Simulation summary

According to DFT-r2SCAN, MgRu4Ti3 (R-3m) (+2% equibiaxial strain in (0001)) has a density of states within about 0.2 eV of the Fermi level of 0.588 states/eV per atom, an energy relative to the unstrained cell of 10.05 meV/atom and a mean in-plane stress, positive in tension of 5.658 GPa. At the DFT-HSE06 level, Pb4Se2SnTe3 (R-3m) shows a volume of 31.9 Å³ per atom. According to PBEsol+D3, wurtzite CuH (-1.2% equibiaxial strain in (0001)) has an electron effective mass of 0.44 electron masses. At the DFT-PBEsol level, Ge3SiVW (C2) shows a formation energy of -0.14 eV per atom. According to r²SCAN+D3(BJ), CH4N2O (P21212) (pressurized to 0.5 GPa) (remark: doubtful) has an electron effective mass of 1.91 electron masses. At the DFT-PBEsol level, CuLa2O4 (I4/mmm) (in the Gd2CuO4 lattice) shows a calculated band gap of 0.00 eV. At the DFT (LDA) level, C4Hf3Ta (Pm-3m) shows a Poisson's ratio (Hill average) of 0.206, a longitudinal speed of sound in a polycrystal of 6.506 km/s, a transverse speed of sound in a polycrystal of 3.960 km/s and an elastic Debye temperature of 574.5 K. At the MS1 level, AlInPt2Ta2 (P-4m2) shows an electron effective mass of 0.19 electron masses. According to DFT-PBEsol, Li3NbO4 (C2/m) has a shear modulus (Hill average) of 48.75 GPa, a Young's modulus (Hill average) of 125.7 GPa, a Poisson's ratio (Hill average) of 0.289, a longitudinal speed of sound in a polycrystal of 6.406 km/s and a transverse speed of sound in a polycrystal of 3.488 km/s. According to PBEsol+DMFT, FeGa6Ge2 (P-62m) has a largest lasting moment of a d shell in the paramagnet of 0.368 μB, a largest instantaneous moment of a d shell of 1.721 μB and a mass enhancement of the quasiparticles of 1.238. According to vdW-DF, Bi2Cd4O (I4/mmm) (in the Ca4Bi2O lattice) has a density of states within about 0.2 eV of the Fermi level of 0.440 states/eV per atom. At the DFT-r2SCAN level, BaCa5Ir2O12 (P1) shows a volume of 14.7 Å³ per atom. According to DFT-HSE06, TiZr2Ru4Ge2Si2 (Immm) has a calculated band gap of 0.00 eV. According to DFT (LDA), CaFO (C2/m) (+2.4% equibiaxial strain in (001)) (remark: doubtful) has a hole mass (harmonic mean over directions) of 7.021 m_e. According to PET-OMat-S (machine-learned potential), FeO6PbTe (P312) (remark: doubtful: it relaxed to a cell whose proportions differ from the given one's by over 8%) has a shear modulus (Hill average) of 48.80 GPa, a Young's modulus (Hill average) of 124.0 GPa, an elastic constant C11 of 196.5 GPa, an elastic constant C12 of 83.57 GPa, an elastic constant C13 of 51.57 GPa and an elastic constant C33 of 101.6 GPa. At the r²SCAN+rVV10 level, Bi2CdS4 (R-3m) shows an electron effective mass of 0.24 electron masses.